Ag₃Sn₂Ge₃P₆(110) [I-43m], outermost layer 2 Ag, subsurface Ge₂P₃ by r2SCAN → electron work function 4.8 eV
BaZn₃V₂O₈(OH)₂ [R-3m], vacancy on the oxygen sublattice (v(O)), Wyck. 18h, x/a = 0.16, y/b = 0.84, z/c = 0.56, allowed chemical potentials that minimize the defect's E_f by r2SCAN with HSE06 band edges (remark: further charges may be stable; By its imaginary polar vibration the perfect crystal would distort at 0 K, and these numbers are for the undistorted form) → formation energy at the VBM for charge state +2 -3.24 eV, formation energy at the VBM for charge state +1 -0.17 eV
Mg₂HgS₃ [Fdd2], lithium at the magnesium position (LiMg), at (0.0, 0.17, 0.5) on the 16b Wyckoff position by r2SCAN with HSE06 band edges → (+1/0) CTL above the VBM 0.56 eV, (+1/0) CTL below the CBM 2.18 eV, (0/-1) CTL above the VBM 0.58 eV, (0/-1) CTL below the CBM 2.17 eV
monoclinic arsenic triselenide(021), outermost layer 2 Se, subsurface As, from the bulk band edges by r2SCAN+rVV10 → electron affinity χ 4.4 eV